Computed values

Formula	Case	Functional	Remark	Net Ni growth per cycle (100 °C) [atoms/nm²]	Net Si growth per cycle (100 °C) [atoms/nm²]	Net Ni growth per cycle (200 °C) [atoms/nm²]	Net Si growth per cycle (200 °C) [atoms/nm²]	Net Ni growth per cycle (300 °C) [atoms/nm²]	Net Si growth per cycle (300 °C) [atoms/nm²]
ABC-type thermal ALD process for NiSi on Ni/Si-terminated NiSi(111) (A = Ni(EtCp)2, B = SiHCl3, C = H2)	doses: 10 Pa for 2 s then 100 Pa for 10 s then 100 Pa for 10 s, with 5 s purges	a mean-field microkinetic model on RPBE//rev-vdW-DF2 (worse than guessing on published processes)	this model missed its lab check; growth from the precursor alone may be false; the model has no sink for the precursor's carbon, so any that stays limits growth; no growth of NiSi; that may be false, as this functional puts deposition too far uphill	0.00	0.00	0.00	0.00	0.00	0.00